We ran TASK on CoPt [P-3m1, #164] and found that its magnetic moment is 1.17 μ_B/atom. Measurements on CoPt (tetragonal, P4/mmm) find a saturation moment per atom of 1.18 μB (low temperature).
We ran r2SCAN meta-GGA on Mn4Fe5Si3 [Imm2, #44] and found that its magnetic moment is 2.05 μ_B/atom.
We ran DFT (PBEsol) on EuLiP [P63/mmc, #194] and found that its magnetic moment is 2.33 μ_B/atom.
When Ti2CoPt2CuAl2 [P-4m2, #115] (strained +3% in shear between [001] and [100]) is calculated with DFT (PBEsol) (remark: not the ground state), the magnetic moment is 0.23 μ_B/atom.
We ran SOGGA on CoPd2Pt4 [R3m, #160] and found that its magnetic moment is 0.41 μ_B/atom.
When NiFe [P42/mmc, #131] (initial space group P42/mmc) is calculated with HSE06 hybrid DFT, the magnetic moment is 1.85 μ_B/atom. Experiment gives Fe0.5Ni0.5 (alloy, Fm-3m) a saturation moment per atom of 1.56 μB (single crystal, 300 K, disordered, volume magnetization).
We ran TPSS on HfMnCoRh [F-43m, #216] (uniaxial strain ε = +1% along [001]) and found that its magnetic moment is 1.26 μ_B/atom.
We ran r2SCAN meta-GGA on Si2HfVN4 [R3m] and found that its magnetic moment is 0.26 μ_B/atom.
When Co3CuAg4 [P3m1, #156] is calculated with HSE06 hybrid DFT, the magnetic moment is 0.77 μ_B/atom.
When V3CoNi3Si5 [R3m] is calculated with DFT (PBEsol), the magnetic moment is 0.06 μ_B/atom.
When K2CuC2O6 [Fdd2, #43] (at 3 GPa) is calculated with r2SCAN+D3(BJ), the magnetic moment is 0.09 μ_B/atom.
We ran HSE12s on C10H24Cu2N4O8 [P-1, #2] (at 2 GPa) (remark: not the ground state) and found that its magnetic moment is 0.04 μ_B/atom.
When GdCuSi [P4/nmm, #129] is calculated with DFT (PBEsol), the magnetic moment is 2.41 μ_B/atom. In experiments on GdCuSi (AlB2 type, P6/mmm), the saturation moment per atom is 2.3 μB.
We ran PBEsol+SOC on Ag3Mn3VTe8 [R-3m, #166] and found that its magnetic moment is 0.88 μ_B/atom.
When TaCo5Zn4 [P4/mmm, #123] (with the lattice vectors of TaPd5Zn4) is calculated with DFT (PBEsol), the magnetic moment is 0.37 μ_B/atom.
When Cr2Pd3Pt5 [Pm] (spins ferromagnetic) is calculated with DFT (PBEsol), the magnetic moment is 0.44 μ_B/atom.